DFT results

4H-SiC, carbon–chlorine complex ($\mathrm{C_{Si}}$–$\mathrm{Cl_{C}}$), 4H polytype, charge +2, spin 1/2, on the hexagonal site of Si and the quasi-cubic site of C, about Cs symmetry, nucleus: Si with 4 C at 1.87 to 1.91 Å, 2.61 Å from the atom with the most spin, mean of 2 alike by HSE06 (remark: the isotropic part lacks core polarization) → isotropic hyperfine interaction with the ²⁹Si nucleus -56.2 MHz, anisotropic HF interaction constant b for ²⁹Si (defined by A∥ = a + 2b) -3.45 MHz